Crystal & Space group & Method & Result \\
\hline
RhNi₄ & I4/m, #87 & r²SCAN & net moment 0.79 μB/atom \\
MoNi12Al3 & P4/mmm & r²SCAN & plasma frequency 2.11 eV; rms Fermi velocity 2.11 ×10⁵ m/s; resistivity times mean free path 29.0 ×10⁻¹⁶ Ω m²; lowest plasma frequency 1.38 eV; highest plasma frequency 2.39 eV; resistivity times mean free path along best axis 22.3 ×10⁻¹⁶ Ω m² \\